Computed values

ωB97X-D3(BJ) run on gaseous Hf(OH)3Cl finished: dipole moment = 3.66 D
ωB97M-V without VV10//ωB97X-D3(BJ) run on gaseous Mg(SiMe3)2, name: bis(trimethylsilyl)magnesium finished: dipole moment = 0.00 D